Computed values

- the gas-phase ion-pair formation e⁻ + Ru(OAc) → Ru⁺ + OAc⁻ + e⁻: B2GP-PLYP-D3(BJ)//ωB97X-D3(BJ) (remark: not checked against measurements; an atom's spin-orbit lowering may be too small) thermochemical reaction threshold ΔE(0 K) 7.60 eV
- the gas-phase dissociative electron attachment e⁻ + HfMe(NMe2)2 → Hf(NMe2)2 + CH3⁻: PBE0-D3(BJ)//ωB97X-D3(BJ) (remark: not checked against measurements) thermochemical reaction threshold ΔE(0 K) 3.13 eV